Computed values

At the PBEsol level, Hf<sub>3</sub>TiCr<sub>2</sub>Si<sub>4</sub> (Amm2) (remark: doubtful: the cell and its end members may not have kept one structure) shows a Hf<sub>2</sub>CrSi<sub>2</sub>–Ti<sub>2</sub>CrSi<sub>2</sub> mixing energy (P4/mbm endmembers as reference) of 8.104 meV atom⁻¹.